r²SCAN+rVV10 predicts that Rb$_{2}$Mn$_{4}$AuAs$_{3}$ (space group P4/mmm, no. 123) has a ρ of 5.51 g/cc, a signed distance to the hull of all other phases (positive above) of 64 meV atom⁻¹ and an energy of cohesion of 3.34 eV atom⁻¹.
r2SCAN predicts that NaSrOsTcO6 (space group P21) has a ΔH$_{f}$ of -1.93 eV atom⁻¹.
r2SCAN predicts that CsNa$_{2}$As (space group Fm-3m, no. 225) has a magnetic moment of 0.00 Bohr magnetons per atom.
r²SCAN+rVV10 predicts that HgGeF$_{6}$ (space group R-3, no. 148) has a modulus of rigidity (G) of 15 GPa and a Young modulus of 39 GPa.
r²SCANh gives LiInSe$_{2}$ (space group R-3m, no. 166) a ΔH$_{f}$ of -1.02 eV atom⁻¹.
HSE06 predicts that NaYTeSe (space group P2$_{1}$/m, no. 11) has a magnetic moment of 0.00 Bohr magnetons per atom.
G0W0 from r²SCAN, before the exciton predicts that KCaBr$_{3}$ (space group Pm-3m, no. 221) has a theoretical G₀W₀ quasiparticle gap (excitonic effects neglected) of 6.71 eV.
HSE06 predicts that Sr$_{2}$Sn (space group Pnma, no. 62) has a theoretical band-gap energy of 0.58 eV.
r2SCAN predicts that Mn$_{4}$Pt (space group C2/m, no. 12) has a largest atom-resolved magnetic moment of 3.84 μB, a spontaneous magnetization of 0.00 T, an absolute value of the spin polarization at E$_{F}$ of 0.0 % and a magnetic energy difference ΔE = E$_{other}$ − E$_{FM}$ (lowest-energy other order) of -260 meV per magnetic atom.
r2SCAN predicts that Cs$_{3}$NbSn$_{3}$Sb$_{2}$ (space group Cmcm, no. 63) has a ΔH$_{f}$ of -0.24 eV atom⁻¹.
r2SCAN predicts that Cs$_{4}$Al$_{6}$O$_{11}$ (space group C2/m, no. 12) has a theoretical direct band gap of 3.32 eV.
PBEsol predicts that SrFe2Si2 (space group I4/mmm) has a ΔH$_{f}$ of -0.42 eV atom⁻¹.
r²SCAN+rVV10 predicts that tetragonal Sr$_{2}$CaWO$_{6}$ has a magnetic moment of 0.00 Bohr magnetons per atom.
r²SCAN+rVV10 predicts that NiTa2Se4 (space group P-3m1) has a largest atom-resolved magnetic moment of 0.95 μB, a spontaneous magnetization of 0.00 T, an absolute value of the spin polarization at E$_{F}$ of 0.0 % and a magnetic energy difference ΔE = E$_{other}$ − E$_{FM}$ (lowest-energy other order) of -1 meV per magnetic atom.
PBEsol gives Ba2VO3F3 (space group Cm) a theoretical direct band gap of 3.14 eV.
vdW-DF3-opt2 predicts that α-TiNBr has a magnetic moment of 0.00 Bohr magnetons per atom.